Relaxed structures from a DFT study of Zr(CH3O)(MeCp)2(CH3) adsorbed on Si-terminated ZrSi2(021) (axes c < a < b)

They can include metastable forms and reference structures, such as a clean host or a free molecule. Learned potentials proposed many of the starting structures, and made any amorphous part.

A slab (C14H20OSi60Zr31), relaxed in rev-vdW-DF2 with the first 50 atoms held:
126
Lattice="12.395 0 0 -1.3933 12.3164 0 0 0 30" pbc="T T F"
Si 7.082 2.377 6
Si 4.324 4.841 6
Si 1.566 7.304 6
Si 11.204 9.767 6
Si 8.446 12.23 6
Si 2.045 2.289 6.352
Si 11.682 4.753 6.352
Si 8.925 7.216 6.352
Si 6.167 9.679 6.352
Si 3.409 12.143 6.352
Zr 0.223 0.25 7.045
Zr 9.861 2.713 7.045
Zr 7.103 5.177 7.045
Zr 4.345 7.64 7.045
Zr 1.588 10.103 7.045
Zr 7.454 0.019 7.301
Zr 4.696 2.482 7.301
Zr 1.939 4.946 7.301
Zr -0.819 7.409 7.301
Zr 8.818 9.872 7.301
Si 2.875 0.443 7.994
Si 0.117 2.906 7.994
Si 9.754 5.369 7.994
Si 6.997 7.833 7.994
Si 4.239 10.296 7.994
Si 10.233 0.355 8.345
Si 7.476 2.818 8.345
Si 4.718 5.282 8.345
Si 1.96 7.745 8.345
Si -0.797 10.208 8.345
Si 5.992 1.158 9.291
Si 3.235 3.621 9.291
Si 0.477 6.085 9.291
Si 10.114 8.548 9.291
Si 7.357 11.011 9.291
Si 0.956 1.07 9.642
Si 10.593 3.533 9.642
Si 7.835 5.997 9.642
Si 5.078 8.46 9.642
Si 2.32 10.923 9.642
Zr 8.771 1.494 10.335
Zr 6.014 3.957 10.335
Zr 3.256 6.421 10.335
Zr 0.499 8.884 10.335
Zr 10.136 11.347 10.335
Zr 3.607 1.263 10.591
Zr 0.849 3.726 10.591
Zr 10.487 6.189 10.591
Zr 7.729 8.653 10.591
Zr 4.971 11.116 10.591
Si 11.439 1.705 11.233
Si 8.667 4.175 11.256
Si 5.913 6.622 11.273
Si 3.157 9.083 11.273
Si 0.418 11.546 11.258
Si 7.739 11.441 11.638
Si 6.39 1.618 11.657
Si 3.648 4.086 11.665
Si 0.894 6.548 11.665
Si 10.527 8.994 11.655
Si 2.186 2.442 12.598
Si 11.818 4.911 12.592
Si 9.057 7.356 12.595
Si 6.291 9.818 12.604
Si 3.533 12.29 12.597
Si 9.438 2.326 12.988
Si 6.708 4.73 13.029
Si 3.956 7.202 13.017
Si 1.188 9.662 13.031
Si 10.889 12.104 12.991
Zr 7.604 0.215 13.633
Zr 8.998 10.044 13.627
Zr 4.864 2.677 13.657
Zr 2.113 5.139 13.658
Zr -0.645 7.599 13.656
Zr -0.235 2.517 13.78
Zr 2.52 0.047 13.862
Zr 9.401 4.973 13.851
Zr 6.642 7.433 13.864
Zr 3.881 9.898 13.864
Si 10.332 0.461 14.292
Si 4.865 5.452 14.545
Si 2.114 7.908 14.543
Si 7.621 2.981 14.556
Si -0.654 10.372 14.562
Si 5.102 0.157 14.936
Si 2.329 2.613 14.94
Si -0.421 5.079 14.928
Si 9.221 7.55 14.934
Si 6.466 10.017 14.941
C 10.969 1.263 15.982
H 11.704 2.104 16.001
H 10.007 1.639 16.389
H 11.444 0.386 16.475
H 8.934 10.498 16.923
H 9.278 3.971 17.216
H 7.085 2.128 17.392
H -0.052 3.442 17.576
H -0.961 11.142 17.716
C 9.225 10.796 17.933
H 10.069 5.358 17.966
H 6.428 10.788 18.094
C 9.597 4.388 18.186
O 8.642 1.169 18.333
C 7.321 1.655 18.36
C 10.55 11.141 18.355
H 6.613 0.828 18.53
C 11.858 3.115 18.497
Zr 10.534 0.94 18.599
H 8.692 4.573 18.78
C 10.55 3.494 18.919
C 6.903 10.518 19.048
C 8.357 10.86 19.046
H 7.204 2.406 19.161
H 6.769 9.432 19.182
H 1.051 1.866 19.456
C 0.052 2.293 19.494
C 10.495 11.441 19.73
H 6.369 11.027 19.863
C 10.334 2.878 20.18
C 9.134 11.318 20.152
H -1.061 11.735 20.355
C 11.497 2.138 20.539
H 9.421 2.959 20.769
H 8.762 11.463 21.166
H 11.641 1.584 21.463

A slab (C14H20OSi60Zr31), relaxed in rev-vdW-DF2 with the first 50 atoms held:
126
Lattice="12.395 0 0 -1.3933 12.3164 0 0 0 30" pbc="T T F"
Si 7.082 2.377 6
Si 4.324 4.841 6
Si 1.566 7.304 6
Si 11.204 9.767 6
Si 8.446 12.23 6
Si 2.045 2.289 6.352
Si 11.682 4.753 6.352
Si 8.925 7.216 6.352
Si 6.167 9.679 6.352
Si 3.409 12.143 6.352
Zr 0.223 0.25 7.045
Zr 9.861 2.713 7.045
Zr 7.103 5.177 7.045
Zr 4.345 7.64 7.045
Zr 1.588 10.103 7.045
Zr 7.454 0.019 7.301
Zr 4.696 2.482 7.301
Zr 1.939 4.946 7.301
Zr -0.819 7.409 7.301
Zr 8.818 9.872 7.301
Si 2.875 0.443 7.994
Si 0.117 2.906 7.994
Si 9.754 5.369 7.994
Si 6.997 7.833 7.994
Si 4.239 10.296 7.994
Si 10.233 0.355 8.345
Si 7.476 2.818 8.345
Si 4.718 5.282 8.345
Si 1.96 7.745 8.345
Si -0.797 10.208 8.345
Si 5.992 1.158 9.291
Si 3.235 3.621 9.291
Si 0.477 6.085 9.291
Si 10.114 8.548 9.291
Si 7.357 11.011 9.291
Si 0.956 1.07 9.642
Si 10.593 3.533 9.642
Si 7.835 5.997 9.642
Si 5.078 8.46 9.642
Si 2.32 10.923 9.642
Zr 8.771 1.494 10.335
Zr 6.014 3.957 10.335
Zr 3.256 6.421 10.335
Zr 0.499 8.884 10.335
Zr 10.136 11.347 10.335
Zr 3.607 1.263 10.591
Zr 0.849 3.726 10.591
Zr 10.487 6.189 10.591
Zr 7.729 8.653 10.591
Zr 4.971 11.116 10.591
Si 11.438 1.705 11.232
Si 8.668 4.175 11.259
Si 5.913 6.62 11.274
Si 3.157 9.083 11.273
Si 0.417 11.544 11.256
Si 7.738 11.441 11.638
Si 6.39 1.617 11.657
Si 3.649 4.087 11.666
Si 0.892 6.547 11.665
Si 10.526 8.993 11.654
Si 2.186 2.443 12.596
Si 11.816 4.909 12.591
Si 9.056 7.354 12.596
Si 6.289 9.818 12.604
Si 3.531 12.288 12.594
Si 9.434 2.328 12.998
Si 6.709 4.726 13.037
Si 3.953 7.204 13.016
Si 1.185 9.662 13.031
Si 10.889 12.1 12.982
Zr 7.601 0.215 13.636
Zr 8.994 10.041 13.624
Zr 4.863 2.675 13.658
Zr 2.111 5.14 13.658
Zr -0.646 7.598 13.655
Zr -0.235 2.514 13.776
Zr 2.518 0.048 13.854
Zr 9.4 4.972 13.86
Zr 6.641 7.432 13.865
Zr 3.879 9.898 13.864
Si 10.331 0.455 14.279
Si 4.86 5.453 14.543
Si 2.111 7.91 14.545
Si 7.626 2.977 14.579
Si -0.657 10.369 14.561
Si 5.099 0.155 14.933
Si 2.326 2.616 14.935
Si -0.422 5.077 14.927
Si 9.219 7.552 14.935
Si 6.464 10.014 14.941
C 11.082 1.13 15.984
H 11.671 2.081 16.011
H 11.72 0.262 16.251
H 10.145 1.271 16.565
H 8.856 10.692 16.936
H 0.999 11.623 17.282
H 10.091 3.62 17.49
H 0.395 3.7 17.592
H -0.968 9.831 17.615
H 2.906 0.942 17.796
C 8.917 11.044 17.968
C 2.314 0.058 18.087
H 8.464 0 18.15
O 0.964 0.412 18.278
C 10.704 3.319 18.34
C -0.264 3.368 18.396
Zr 11.524 0.906 18.527
C 11.059 9.75 18.65
C 7.969 11.902 18.611
H 10.734 8.707 18.797
C 9.918 10.682 18.9
H 1.335 11.945 19.015
H 2.277 2.841 19.34
H -0.499 9.942 19.336
C 10.237 2.826 19.575
C 0.154 2.928 19.674
H 9.195 2.674 19.845
C 8.392 12.08 19.945
C 9.618 11.368 20.114
C 1.564 2.887 20.174
C 11.376 2.544 20.391
H 9.279 0.348 20.708
H 1.743 2.023 20.831
H 1.789 3.798 20.752
H 10.197 11.3 21.035
H 11.354 2.172 21.414

A slab (C14H20OSi60Zr31), relaxed in rev-vdW-DF2 with the first 50 atoms held:
126
Lattice="12.395 0 0 -1.3933 12.3164 0 0 0 30" pbc="T T F"
Si 7.082 2.377 6
Si 4.324 4.841 6
Si 1.566 7.304 6
Si 11.204 9.767 6
Si 8.446 12.23 6
Si 2.045 2.289 6.352
Si 11.682 4.753 6.352
Si 8.925 7.216 6.352
Si 6.167 9.679 6.352
Si 3.409 12.143 6.352
Zr 0.223 0.25 7.045
Zr 9.861 2.713 7.045
Zr 7.103 5.177 7.045
Zr 4.345 7.64 7.045
Zr 1.588 10.103 7.045
Zr 7.454 0.019 7.301
Zr 4.696 2.482 7.301
Zr 1.939 4.946 7.301
Zr -0.819 7.409 7.301
Zr 8.818 9.872 7.301
Si 2.875 0.443 7.994
Si 0.117 2.906 7.994
Si 9.754 5.369 7.994
Si 6.997 7.833 7.994
Si 4.239 10.296 7.994
Si 10.233 0.355 8.345
Si 7.476 2.818 8.345
Si 4.718 5.282 8.345
Si 1.96 7.745 8.345
Si -0.797 10.208 8.345
Si 5.992 1.158 9.291
Si 3.235 3.621 9.291
Si 0.477 6.085 9.291
Si 10.114 8.548 9.291
Si 7.357 11.011 9.291
Si 0.956 1.07 9.642
Si 10.593 3.533 9.642
Si 7.835 5.997 9.642
Si 5.078 8.46 9.642
Si 2.32 10.923 9.642
Zr 8.771 1.494 10.335
Zr 6.014 3.957 10.335
Zr 3.256 6.421 10.335
Zr 0.499 8.884 10.335
Zr 10.136 11.347 10.335
Zr 3.607 1.263 10.591
Zr 0.849 3.726 10.591
Zr 10.487 6.189 10.591
Zr 7.729 8.653 10.591
Zr 4.971 11.116 10.591
Si 0.409 11.558 11.235
Si 11.425 1.712 11.256
Si 8.671 4.158 11.273
Si 5.913 6.62 11.274
Si 3.174 9.082 11.26
Si 10.499 8.975 11.638
Si 6.406 1.623 11.665
Si 3.651 4.086 11.665
Si 0.889 6.531 11.657
Si 7.753 11.471 11.655
Si 2.18 2.446 12.59
Si 11.814 4.891 12.595
Si 9.048 7.352 12.602
Si 6.29 9.826 12.596
Si 3.55 12.292 12.592
Si 9.466 2.264 13.031
Si 6.713 4.738 13.016
Si 3.942 7.198 13.038
Si 1.253 9.638 12.998
Si 10.8 12.18 12.989
Zr -0.641 7.579 13.635
Zr 8.968 10.066 13.623
Zr 7.623 0.212 13.656
Zr 4.869 2.676 13.655
Zr 2.111 5.133 13.657
Zr 2.527 0.052 13.78
Zr -0.237 2.509 13.854
Zr 9.399 4.967 13.864
Zr 6.639 7.434 13.864
Zr 3.885 9.899 13.861
Si -0.704 10.318 14.289
Si 7.621 2.987 14.545
Si 4.872 5.441 14.543
Si 10.377 0.518 14.567
Si 2.099 7.913 14.579
Si 5.094 0.153 14.928
Si 2.333 2.61 14.925
Si -0.419 5.086 14.934
Si 9.223 7.55 14.938
Si 6.469 10.008 14.935
C -0.102 11.123 15.998
H 0.776 11.816 16.031
H -1.03 11.661 16.283
H 0.154 10.203 16.567
H 9.335 10.527 16.832
H 3.54 1.505 17.407
H 11.529 2.275 17.416
H 2.548 11.01 17.442
H 10.971 8.497 17.555
H 0.771 2.887 17.799
C 9.728 10.349 17.835
H 9.809 0.458 18.032
C -0.052 2.25 18.162
C 10.595 9.276 18.22
O 0.401 0.929 18.343
C 2.071 11.162 18.412
C 3.633 1.449 18.502
Zr -0.467 11.415 18.569
H 4.686 1.668 18.743
H 3.016 2.245 18.94
C 3.244 0.106 19.033
C 9.416 11.119 18.975
C 8.484 12.286 19.015
H 11.967 2.653 19.117
H 1.644 9.065 19.071
C 1.599 10.133 19.275
H 7.47 11.948 19.286
C 10.826 9.388 19.603
H 10.188 0.717 19.759
C 10.149 10.559 20.067
H -0.959 8.72 20.204
C 1.213 12.163 20.277
C 1.07 10.755 20.433
H 2.29 0.606 20.99
H 10.118 10.914 21.097
H 0.645 10.252 21.298

A slab (C14H20OSi60Zr31), relaxed in rev-vdW-DF2 with the first 50 atoms held:
126
Lattice="12.395 0 0 -1.3933 12.3164 0 0 0 30" pbc="T T F"
Si 7.082 2.377 6
Si 4.324 4.841 6
Si 1.566 7.304 6
Si 11.204 9.767 6
Si 8.446 12.23 6
Si 2.045 2.289 6.352
Si 11.682 4.753 6.352
Si 8.925 7.216 6.352
Si 6.167 9.679 6.352
Si 3.409 12.143 6.352
Zr 0.223 0.25 7.045
Zr 9.861 2.713 7.045
Zr 7.103 5.177 7.045
Zr 4.345 7.64 7.045
Zr 1.588 10.103 7.045
Zr 7.454 0.019 7.301
Zr 4.696 2.482 7.301
Zr 1.939 4.946 7.301
Zr -0.819 7.409 7.301
Zr 8.818 9.872 7.301
Si 2.875 0.443 7.994
Si 0.117 2.906 7.994
Si 9.754 5.369 7.994
Si 6.997 7.833 7.994
Si 4.239 10.296 7.994
Si 10.233 0.355 8.345
Si 7.476 2.818 8.345
Si 4.718 5.282 8.345
Si 1.96 7.745 8.345
Si -0.797 10.208 8.345
Si 5.992 1.158 9.291
Si 3.235 3.621 9.291
Si 0.477 6.085 9.291
Si 10.114 8.548 9.291
Si 7.357 11.011 9.291
Si 0.956 1.07 9.642
Si 10.593 3.533 9.642
Si 7.835 5.997 9.642
Si 5.078 8.46 9.642
Si 2.32 10.923 9.642
Zr 8.771 1.494 10.335
Zr 6.014 3.957 10.335
Zr 3.256 6.421 10.335
Zr 0.499 8.884 10.335
Zr 10.136 11.347 10.335
Zr 3.607 1.263 10.591
Zr 0.849 3.726 10.591
Zr 10.487 6.189 10.591
Zr 7.729 8.653 10.591
Zr 4.971 11.116 10.591
Si 11.439 1.705 11.235
Si 8.668 4.175 11.26
Si 5.914 6.62 11.274
Si 3.157 9.083 11.273
Si 0.417 11.544 11.256
Si 7.738 11.442 11.638
Si 6.39 1.617 11.657
Si 3.649 4.087 11.665
Si 0.892 6.547 11.665
Si 10.527 8.993 11.655
Si 2.186 2.441 12.589
Si 11.815 4.909 12.593
Si 9.056 7.354 12.596
Si 6.289 9.818 12.602
Si 3.533 12.289 12.595
Si 9.437 2.327 13.001
Si 6.709 4.726 13.038
Si 3.953 7.203 13.016
Si 1.186 9.661 13.029
Si 10.888 12.101 12.989
Zr 7.604 0.215 13.636
Zr 8.994 10.042 13.622
Zr 4.864 2.675 13.657
Zr 2.112 5.139 13.655
Zr -0.646 7.599 13.656
Zr -0.232 2.516 13.781
Zr 2.52 0.047 13.853
Zr 9.399 4.973 13.862
Zr 6.641 7.433 13.864
Zr 3.879 9.898 13.863
Si 10.333 0.459 14.295
Si 4.859 5.453 14.543
Si 2.111 7.909 14.545
Si 7.627 2.976 14.579
Si -0.65 10.368 14.564
Si 5.101 0.155 14.933
Si 2.331 2.611 14.924
Si -0.421 5.078 14.93
Si 9.218 7.553 14.935
Si 6.466 10.013 14.939
C 11.073 1.135 16.006
H 11.65 2.093 16.041
H 11.726 0.278 16.271
H 10.138 1.266 16.592
H 9.42 10.443 16.799
H 1.036 11.762 17.3
H 1.114 3.639 17.38
H 10.653 3.725 17.504
H 7.247 11.819 17.638
H 2.855 1.097 17.843
C 9.238 10.792 17.817
H -0.572 9.792 17.901
C 2.308 0.179 18.116
O 0.944 0.466 18.31
C 8.089 11.52 18.263
C 10.894 3.258 18.461
C 1.061 3.754 18.473
Zr 11.464 0.769 18.57
H 1.13 4.834 18.682
H 1.945 3.27 18.912
C -1.048 9.748 18.892
C 10.083 10.545 18.92
C -0.203 3.191 19.039
H 1.348 12.077 19.04
H 11.125 8.689 19.101
H 8.889 2.564 19.177
C 9.961 2.652 19.347
H -0.329 10.094 19.646
C 8.228 11.732 19.647
C 9.486 11.183 20.05
C 12.054 2.511 20.28
H 7.519 12.246 20.289
C 10.681 2.19 20.477
H 0.475 2.283 20.964
H 9.882 11.17 21.066
H 10.265 1.695 21.35
